DFT results

When trigonal OSc6Sn2 (space group P-3m1) is calculated with MACE-MPA-0 (machine-learned potential), the V/N is 20.1 Å³ per atom.
We ran HSE06 on a monoclinic Ag2BaSe2SiTe2(100) slab (space group C2) (14.7 Å thin film) (remark: doubtful: the cells may differ in a second way, such as a distortion that only some of them made, so their differences needn't come from the stated change) and found that its valence band maximum below the vacuum level is 5.57 eV.
We ran PBEsol on a (100) film of BaMnN3 (about 8 Å thick (on the ordered crystal's own axes), with Re for the outermost Mn) and found that its avg. NN distance rNN is 1.765 Å, its vertical distance between the top and bottom atoms is 7.657 Å and its first-neighbor distance from a substitutional site to the film's host atoms is 1.803 Å.
When a neutral H interstitial in Ge5Te6 (space group C2/m) (33-atom cell, Ge-rich) is calculated with r2SCAN+rVV10 (remark: doubtful: it includes the strain energy of another functional's geometry), the E_f is 0.37 eV.
We ran AM05 on an Al_Cu^{×} center in cubic Al8Cu3Ru (space group Pm-3m) (supercell size: 24 atoms, reference: pure elements) (remark: doubtful: it includes the strain energy of another functional's geometry) and found that its E_f is 0.92 eV.
We ran vdW-DF2 on a N_i^{×} center in tetragonal As3In4N (space group P-4m2) (32-atom simulation cell) (remark: doubtful: the moment doesn't fit the electron count, so bands are partly filled on this k-mesh) and found that its total spin moment per cell is 0.858 μ_B and its largest on-site spin moment is 0.282 μ_B.
We ran HSE06 on BaTiF6 (space group R-3m) and found that its formation enthalpy is -3.85 eV per atom.
When a N_O center (site 1 of 3) in huntite-type Al3B4O12Tm (1 out of 24) is calculated with PBEsol, the total spin moment per cell is 5 μ_B and the largest on-site spin moment is 1.821 μ_B.
When a tetragonal N5Ta4(100) slab (space group I4/m) (13.6 Å thin film) is calculated with r2SCAN, the avg. NN distance rNN is 2.059 Å, the distance between the top and bottom atomic planes of the slab is 13.14 Å and the min. internuclear distance is 1.933 Å.
We ran LDA on a monoclinic NbNiPZr(010) slab (space group P21/m) (7.1 Å thin film) and found that its calculated band-gap energy is 0.00 eV.
When the (110) surface of Ti3CuZn2 (space group P4/mmm) (5.9 Å film) is calculated with HSE03, the density of states within about 0.2 eV of the Fermi energy is 0.950 states/eV per atom.
We ran PBEsol on a neutral H interstitial in HfZrO4 (space group I41/a) (24-atom cell) and found that its largest displacement magnitude among host-lattice atoms is 0.502 Å.
We ran HSE06 on a Cu_Al center (6-fold site) in δ-Al3Ni2 (1 out of 18) (remark: doubtful) and found that its substitution energy is 1.87 eV.
When a triclinic MoV3W3(001) slab (space group P-1) (12.1 Å thin film) is calculated with HSE06, the electron work function is 4.12 eV.
We ran PBEsol on hexagonal BaBrI (space group P-62m) and found that its formation enthalpy is -2.25 eV per atom.
We ran HISS on hexagonal Ba3CaSr3 (space group P63/m) and found that its density of states within about 0.4 eV of the Fermi energy is 1.197 states/eV per atom.